First-principles data

formula & theory & work of separation [J/m²] & shortest distance across [Å] & contact potential [eV] \\
\hline
RuO$_{2}$(100) (P4$_{2}$/mnm) deposited on HfB$_{2}$(10$\bar{1}$1) (P6/mmm) & r²SCAN+rVV10 & 4.07 & 1.43 & 1.37 \\